First-principles data

LAK on r²SCAN geometries gives a Ga atom (bonded to 5 O; 3.15 Å from the defect) at an O vacancy (charge +2; the missing O was bonded to 2 Ga and 1 Zn; nearest metals Zn at 1.6 Å, Ga at 2.3 Å, Ga at 2.3 Å, Ga at 2.6 Å and Ga at 3.2 Å) in am-InGaZnO4 (remark: such values missed their lab check; a learned potential made the glass) a gallium-71 quadrupolar coupling C_Q of -17.3 MHz.